formula; space group; functional; result
UVI₆; C2/m, monoclinic; r2SCAN+U+rVV10; "field gradient Vzz (V) -0.56 ×10²¹ V/m²; field gradient's asymmetry (V) 0.04; quadrupole coupling size (V) 0.709 MHz; highest NQR line (V) 0.152 MHz"
Sc3Rh2Si3; Cmcm; r²SCAN; "field gradient Vzz (Rh) 4.67 ×10²¹ V/m²; field gradient's asymmetry (Rh) 0.99"
Ca2LaAg2Al7; R-3m; r²SCAN; "field gradient Vzz (Ca) -0.41 ×10²¹ V/m²; field gradient's asymmetry (Ca) 0.00; quadrupole coupling size (Ca) 0.403 MHz; highest NQR line (Ca) 0.086 MHz; field gradient Vzz (La) 7.58 ×10²¹ V/m²; field gradient's asymmetry (La) 0.00"
BiHg₄S₂Cl₅; P2₁, monoclinic; r2SCAN+rVV10; "field gradient Vzz (Bi) 18.2 ×10²¹ V/m²; field gradient's asymmetry (Bi) 0.09; quadrupole coupling size (Bi) 186 MHz; highest NQR line (Bi) 31.0 MHz"
FrNiTiOF₅; Imma, orthorhombic; r2SCAN+U; "field gradient Vzz (Fr) 3.65 ×10²¹ V/m²; field gradient's asymmetry (Fr) 0.10; field gradient Vzz (Ni) -3.30 ×10²¹ V/m²; field gradient's asymmetry (Ni) 0.08; quadrupole coupling size (Ni) 12.9 MHz; highest NQR line (Ni) 6.48 MHz"
YRh₂B₂; I4/mmm, tetragonal; r²SCAN; "field gradient Vzz (Y) -9.97 ×10²¹ V/m²; field gradient's asymmetry (Y) 0.00; field gradient Vzz (Rh) 6.46 ×10²¹ V/m²; field gradient's asymmetry (Rh) 0.00; field gradient Vzz (B) 0.82 ×10²¹ V/m²; field gradient's asymmetry (B) 0.00"
CoC2N4H2; Pnnm; r²SCAN; "field gradient Vzz (Co) -14.4 ×10²¹ V/m²; field gradient's asymmetry (Co) 0.59; quadrupole coupling size (Co) 146 MHz; highest NQR line (Co) 30.2 MHz; field gradient Vzz (C) -3.28 ×10²¹ V/m²; field gradient's asymmetry (C) 0.25"
MgAl₂Si₂; P3̄m1, trigonal; r²SCAN; "field gradient Vzz (Mg) 0.11 ×10²¹ V/m²; field gradient's asymmetry (Mg) 0.00; quadrupole coupling size (Mg) 0.530 MHz; highest NQR line (Mg) 0.159 MHz; field gradient Vzz (Al) 0.59 ×10²¹ V/m²; field gradient's asymmetry (Al) 0.00"
Sr₂Zn₃Ga; Fmmm, orthorhombic; r²SCAN; "field gradient Vzz (Ga) 5.03 ×10²¹ V/m²; field gradient's asymmetry (Ga) 0.18; quadrupole coupling size (Ga) 20.8 MHz; highest NQR line (Ga) 10.4 MHz"
FrMn(HSO₄)(SO₄)·2H₂O; P1, triclinic; r2SCAN+U; "field gradient Vzz (Fr) 13.3 ×10²¹ V/m²; field gradient's asymmetry (Fr) 0.96; field gradient Vzz (Mn) 1.24 ×10²¹ V/m²; field gradient's asymmetry (Mn) 0.47; quadrupole coupling size (Mn) 9.91 MHz; highest NQR line (Mn) 2.86 MHz"
Tm3Au3Sb4; I-43d; r²SCAN; "field gradient Vzz (Sb) -22.9 ×10²¹ V/m²; field gradient's asymmetry (Sb) 0.00; quadrupole coupling size (Sb) 300 MHz; highest NQR line (Sb) 90.1 MHz"
BaZn₁₂; I4/mmm, tetragonal; r²SCAN; "field gradient Vzz (Ba) 5.34 ×10²¹ V/m²; field gradient's asymmetry (Ba) 0.00; quadrupole coupling size (Ba) 30.5 MHz; highest NQR line (Ba) 15.2 MHz"
Sc2TiPt3; Immm; r²SCAN; "field gradient Vzz (Sc) -1.18 ×10²¹ V/m²; field gradient's asymmetry (Sc) 0.88; quadrupole coupling size (Sc) 6.26 MHz; highest NQR line (Sc) 1.23 MHz; field gradient Vzz (Ti) 2.43 ×10²¹ V/m²; field gradient's asymmetry (Ti) 0.28"
YbAuBi; P6₃mc, hexagonal; r2SCAN+rVV10; "field gradient Vzz (Bi) 7.66 ×10²¹ V/m²; field gradient's asymmetry (Bi) 0.00; quadrupole coupling size (Bi) 78.1 MHz; highest NQR line (Bi) 13.0 MHz"
La₄SiBr₆; Pbam, orthorhombic; r2SCAN+rVV10; "field gradient Vzz (Si) -0.56 ×10²¹ V/m²; field gradient's asymmetry (Si) 0.20"
Ag₂InGa₃; R3̄m, rhombohedral; r²SCAN; "field gradient Vzz (In) -8.48 ×10²¹ V/m²; field gradient's asymmetry (In) 0.00; quadrupole coupling size (In) 158 MHz; highest NQR line (In) 26.4 MHz; field gradient Vzz (Ga) -4.63 ×10²¹ V/m²; field gradient's asymmetry (Ga) 0.21"
Cs₄TlCa₃F₁₂; Im3̄m, cubic; r²SCAN; "field gradient Vzz (Cs) 0.82 ×10²¹ V/m²; field gradient's asymmetry (Cs) 0.00; quadrupole coupling size (Cs) 0.068 MHz; highest NQR line (Cs) 0.015 MHz; field gradient Vzz (Tl) -0.035 ×10²¹ V/m²; field gradient's asymmetry (Tl) 0.03"
YScPtGa; Amm2; r²SCAN; "field gradient Vzz (Ga) 6.90 ×10²¹ V/m²; field gradient's asymmetry (Ga) 0.14; quadrupole coupling size (Ga) 28.5 MHz; highest NQR line (Ga) 14.3 MHz"
MnPd₄In; C2/m, monoclinic; r²SCAN; "field gradient Vzz (Mn) -1.81 ×10²¹ V/m²; field gradient's asymmetry (Mn) 0.99; quadrupole coupling size (Mn) 14.5 MHz; highest NQR line (Mn) 3.83 MHz; field gradient Vzz (In) 2.12 ×10²¹ V/m²; field gradient's asymmetry (In) 0.83"
Y₂Mn₂B₂C; C2/m, monoclinic; r²SCAN; "field gradient Vzz (Y) 2.80 ×10²¹ V/m²; field gradient's asymmetry (Y) 0.98; field gradient Vzz (Mn) 2.03 ×10²¹ V/m²; field gradient's asymmetry (Mn) 0.37; quadrupole coupling size (Mn) 16.2 MHz; highest NQR line (Mn) 4.73 MHz"
RbNa2RhH6; P-3m1; r²SCAN; "field gradient Vzz (Rb) -17.1 ×10²¹ V/m²; field gradient's asymmetry (Rb) 0.00; quadrupole coupling size (Rb) 55.0 MHz; highest NQR line (Rb) 27.5 MHz; field gradient Vzz (Na) 1.54 ×10²¹ V/m²; field gradient's asymmetry (Na) 0.00"
CdZnO₂; P3m1, trigonal; r²SCAN; "field gradient Vzz (Cd) -1.82 ×10²¹ V/m²; field gradient's asymmetry (Cd) 0.00; field gradient Vzz (Zn) -1.49 ×10²¹ V/m²; field gradient's asymmetry (Zn) 0.00; quadrupole coupling size (Zn) 4.41 MHz; highest NQR line (Zn) 1.32 MHz"
Y5NiRh4; P4/mmm; r²SCAN; "field gradient Vzz (Ni) 0.25 ×10²¹ V/m²; field gradient's asymmetry (Ni) 0.00; quadrupole coupling size (Ni) 0.983 MHz; highest NQR line (Ni) 0.492 MHz"
RhTaO4; P2/c; r²SCAN; "field gradient Vzz (Rh) 1.25 ×10²¹ V/m²; field gradient's asymmetry (Rh) 0.52; field gradient Vzz (Ta) 11.1 ×10²¹ V/m²; field gradient's asymmetry (Ta) 0.74; quadrupole coupling size (Ta) 850 MHz; highest NQR line (Ta) 172 MHz"